First-principles data

harmonic transition-state theory on RPBE//rev-vdW-DF2 predicts that the elementary step MoF₆* + B* → MoF₅* + BF* on Mo(111) (remark: the path may rise further; only an estimate, as no saddle converged) has a log₁₀(k_1/s⁻¹), forward step, per site with θ = 1 for each adsorbed reactant, T = 200 °C of 4.4, a log₁₀(k_1/s⁻¹), forward step, per site with θ = 1 for each adsorbed reactant, T = 300 °C of 5.5, a log₁₀(k_1/s⁻¹), forward step, per site with θ = 1 for each adsorbed reactant, T = 400 °C of 6.3 and a log10(k_rev/s⁻¹) at 300 °C, per site at unit coverages of -5.1. scalar-relativistic LDA predicts that an isolated Al⁰–I⁰ atom pair (lowest electronic state found, relative to the separate atoms) (remark: not checked against measurements) has a pair interaction energy at an interatomic distance of 1.2 Å of 55.40 eV, a pair interaction energy at an interatomic distance of 1.3 Å of 37.97 eV, a pair interaction energy at an interatomic distance of 1.4 Å of 25.45 eV, a pair interaction energy at an interatomic distance of 1.5 Å of 16.34 eV, a pair interaction energy at an interatomic distance of 1.6 Å of 9.750 eV and a pair interaction energy at an interatomic distance of 1.8 Å of 1.726 eV. LAK on r2SCAN geometries predicts that P63mc ZnO containing 1.2×10²¹ cm⁻³ of F_O substitutional defects (2.78% of O sites) (periodic array of neutral dopants, at the undoped r2SCAN lattice, no spin-orbit coupling) (remark: the same calculation in HSE06 missed its lab check) has an optical effective mass along the c axis (undoped host, rigid bands, same electron concentration) of 0.458 m_e and a basal-plane (⊥ c) electron conductivity mass of the pristine host under equivalent rigid-band n-type doping of 0.475 m_e. B3LYP-D4/C-PCM gives the first transition state in the aqueous cleavage of the Si-O bond of Si-OH at a corner of the cage Si4O6, whose other corners bear H (a cluster model of SiO2) by HF (3 further explicit waters, etchant at 1 mol/L, associative path; at this point: Si-F forms) a distance between the central Si and the leaving O of 1.616 Å, an abs(ν_imag) of 180 1/cm, a bond-forming Si–F distance of 2.344 Å and a forming bond–leaving group bond angle of 76 °. r2SCAN predicts that H at an interstitial site in AlV₂C in P6₃/mmc (another low site, H next to 1 Al and 3 V, 1.53 Å from the nearest ideal Al site) (remark: not checked against measurements) has a relative energy (above r2SCAN's most stable site, which has H next to 3 V and 3 Al and 1 C; without zero-point energy) of 0.07 eV. HSE06 on r2SCAN+rVV10 geometries predicts that (Y, Ta) co-doped monoclinic ZrO₂ (P21/c) with 6.25% Y and 6.25% Ta on the cation sites (clamped to the polar phase's (001) plane at -2% biaxial strain, in its own lowest orientation, one quasi-random Zr28Y2Ta2O64 cell) (remark: not checked against measurements) has a calculated band gap E_g (counting any defect levels) of 5.20 eV. rev-vdW-DF2//r2SCAN+rVV10 predicts that the reaction Ge-H* + Hf(NMe2)4 → Ge-NMe2* + HfH(NMe2)3 (ligand's swap with surface hydrogen) on dimerized Ge(100)-(2×1), θ(H) = 1 ML, one H on every dimer atom (1.28 nm² cell) (remark: not checked against measurements; a lower path may exist) has a ΔE‡ (from the adsorbed state) of 0.97 eV, an E_TS relative to separated reactants of 0.37 eV, an E_a,rev (from adsorbed products) of 0.18 eV and an E_a,overall incl. desorption (largest energy increase from any state to a later one) of 1.47 eV. r2SCAN predicts that the interface between two C40 VSi₂(0001) slabs with 7 interfacial F atoms per nm² (listed from the bottom up, close-packed rows parallel) (remark: an idealized interface; a lower structure may exist) has a mean Bader charge of the interlayer's F atoms of -0.81 e, a closest F-Si approach of 1.67 Å and a closest F-V approach of 1.93 Å. r2SCAN gives a Zn atom (bonded to 5 O at 2.01 to 2.15 Å) in amorphous indium gallium zinc oxide with an atomic ratio of In:Ga:Zn = 2:1:1 (defect-free, quenched sample 1) (remark: such values missed their lab check; a learned potential made the glass) a ⁶⁷Zn quadrupolar coupling constant C_Q of -8.5 MHz and a quadrupole asymmetry parameter η of 0.75. ωB97M-V/SMD//B3LYP-D4 with no outer waters gives the aqueous conversion of [RuO2F(OH)(H2O)] (trigonal bipyramidal, triplet) to [RuOF(OH)3] (trigonal bipyramidal, singlet) (balanced by liquid water) (remark: not checked against measurements) a standard Gibbs free energy change at 25 °C of -6.4 kJ/mol. RPBE//rev-vdW-DF2 gives the surface reaction MoO₂Br₂* + Si* → MoO₂Br* + SiBr* on the Si-terminated (112) surface of tetragonal MoSi₂ an activation energy relative to the separately adsorbed reactants of 1.00 eV. CCSD(T)//ωB97X-D3(BJ) predicts that the gas-phase dissociative electron attachment e⁻ + SnH3Ph → SnH3⁻ + Ph (remark: not checked against measurements) has a thermodynamic energy threshold E_thr at 0 K of 1.48 eV.